Simulation summary

## tetragonal La1 O6 Sn1 Ta1 (space group P4/mmm)
r²SCAN+rVV10 results
volumetric mass density: 6.99 g/cm3
decomposition energy (negative if stable): 134 meV atom⁻¹
cohesion energy: 6.58 eV atom⁻¹

## monoclinic O5 Ru1 V1 (space group P2/c)
r²SCAN+rVV10 results
decomposition energy (negative if stable): 10 meV atom⁻¹